First-principles data

compound  space group  system  functional  result
CuNiCa  #74  -  r²SCAN+rVV10  density of states within about 0.2 eV of the Fermi energy 0.336 states/eV per atom
PbLi3  #225  at 3 gigapascals  GGA-PBEsol  density of states within about 0.2 eV of the Fermi energy 0.293 states/eV per atom; average band velocity magnitude at EF 8.871 10⁵ m/s
CuMoNbTi  #216  -  optB88-vdW  density of states within about 0.2 eV of the Fermi energy 0.986 states/eV per atom; average band velocity magnitude at EF 3.408 10⁵ m/s
YScAu2Ga2  P-3m1  on the lattice of YScCu2Ga2  HSE06  density of states within about 0.2 eV of the Fermi energy 0.261 states/eV per atom